| Compound | Symmetry | Functional | Density of states within about 0.2 eV of the Fermi energy [states/eV per atom] | Spin polarization P close to the Fermi level [%] | max. atomic spin moment m_s [μB] |
|---|---|---|---|---|---|
| orthorhombic CoSi | Pnma, orthorhombic | HSE06 | 0.156 | 19.02 | 0.798 |